Calculated properties

Task: estimate the DFT-r2SCAN result for ordered Ba$_{0.5}$Sr$_{0.5}$In$_{0.25}$Ga$_{0.75}$Al in I4mm, no. 107 (+3% shear, axes [110] and [001]).
Answer: mean nearest-neighbor separation 2.936 Å, minimum first-shell coordination distance d$_{min}$ of In 2.859 Å and distance from In to its farthest first-shell neighbor 2.890 Å

Q: What does r²SCAN+D3(BJ) give for tetradymite-type Sb$_2$SeTe$_2$ (+4.5% shear, axes [1-100] and [0001])?
A: The mean nearest-neighbor separation is 2.977 Å, the minimum first-shell coordination distance d$_{min}$ of Sb is 2.971 Å and the distance from Sb to its farthest first-shell neighbor is 3.009 Å.

Task: estimate the DFT-r2SCAN result for TiTa$_4$ in R-3m, no. 166 ((0001) biaxial strain, ε$_∥$ = -3.6%, ε$_⊥$ = 0).
Answer: mean nearest-neighbor separation 2.758 Å, minimum first-shell coordination distance d$_{min}$ of Ta 2.754 Å and distance from Ta to its farthest first-shell neighbor 2.887 Å

Q: What does DFT-PBEsol give for SrPb$_2$Bi in P4/mmm, no. 123 ((110) biaxial strain, ε$_∥$ = +1.6%, ε$_⊥$ = 0)?
A: The mean nearest-neighbor separation is 3.460 Å, the minimum first-shell coordination distance d$_{min}$ of Sr is 3.460 Å and the distance from Sr to its farthest first-shell neighbor is 3.579 Å.

Task: estimate the DFT-HSE06 result for Ca$_2$ZrMnO$_6$ in Fm-3m, no. 225 (in the Sr$_2$ZrMnO$_6$ lattice).
Answer: mean nearest-neighbor separation 2.084 Å and ⟨d$_{NN}$⟩ (Ca site, 12-fold coordination) 2.791 Å

Q: What does DFT-r2SCAN give for ordered Ge$_{0.125}$Si$_{0.875}$ in Pmm2, no. 25 (+3% [001] uniaxial strain, lateral dimensions fixed)?
A: The mean nearest-neighbor separation is 2.382 Å, the minimum first-shell coordination distance d$_{min}$ of Si is 2.374 Å and the distance from Si to its farthest first-shell neighbor is 2.423 Å.

Q: What does DFT-r2SCAN give for MgSO₄ in Pmn2₁, no. 31 (same cell size and shape as CdSO₄)?
A: The mean nearest-neighbor separation is 1.589 Å and the ⟨d$_{NN}$⟩ (Mg site, 6-fold coordination) is 2.223 Å.

Task: estimate the DFT-r2SCAN result for ordered Ga$_{0.75}$Al$_{0.25}$P$_{0.75}$Sb$_{0.25}$ in R3m, no. 160 (in the Ga$_3$AlP$_3$As lattice).
Answer: mean nearest-neighbor separation 2.342 Å and ⟨d$_{NN}$⟩ (Sb site, 4-fold coordination) 2.518 Å

Q: What does DFT-HSE06 give for chalcopyrite CuGaSe$_2$ in I-42d, no. 122 (+1.6% [100] uniaxial strain, lateral dimensions fixed)?
A: The mean nearest-neighbor separation is 2.442 Å, the minimum first-shell coordination distance d$_{min}$ of Se is 2.438 Å and the distance from Se to its farthest first-shell neighbor is 2.454 Å.

Task: estimate the r²SCAN+rVV10 result for ZrMoSe3Te in P3m1 (+4.5% shear strain between [1-100] and [0001]).
Answer: mean nearest-neighbor separation 2.646 Å, minimum first-shell coordination distance d$_{min}$ of Zr 2.664 Å and distance from Zr to its farthest first-shell neighbor 2.687 Å

Task: estimate the DFT-r2SCAN result for CuGaSnSe$_4$ in I-4, no. 82 (in the CuAlSnSe$_4$ lattice).
Answer: mean nearest-neighbor separation 2.446 Å and ⟨d$_{NN}$⟩ (Ga site, 4-fold coordination) 2.430 Å

Q: What does DFT-r2SCAN give for CaZnAl$_4$ in F-43m, no. 216 (in the CaMgAl$_4$ lattice)?
A: The mean nearest-neighbor separation is 2.922 Å and the ⟨d$_{NN}$⟩ (Zn site, 16-fold coordination) is 3.278 Å.

Q: What does DFT-r2SCAN give for Cu$_2$Zn$_3$ in P-3m1, no. 164 (in the Cu$_2$Al$_3$ lattice)?
A: The mean nearest-neighbor separation is 2.474 Å and the Zn-site bond distance averaged over the first neighbor shell is 2.672 Å.

Task: estimate the DFT-r2SCAN result for Y2ZnIn in Fm-3m (+1.5% biaxial strain in the (110) plane, other dimensions held).
Answer: mean nearest-neighbor separation 3.193 Å, minimum first-shell coordination distance d$_{min}$ of Y 3.191 Å and distance from Y to its farthest first-shell neighbor 3.229 Å

Q: What does DFT-HSE06 give for Sc2GaN3 in I4/mmm (+2% biaxial strain in the (001) plane, other dimensions held)?
A: The mean nearest-neighbor separation is 2.135 Å, the minimum first-shell coordination distance d$_{min}$ of Sc is 2.134 Å and the distance from Sc to its farthest first-shell neighbor is 2.311 Å.

Q: What does DFT-PBEsol give for BaCo2Ge2 in I4/mmm (on the lattice of CaCo2Ge2)?
A: The mean nearest-neighbor separation is 2.432 Å and the ⟨d$_{NN}$⟩ (Ba site, 16-fold coordination) is 3.162 Å.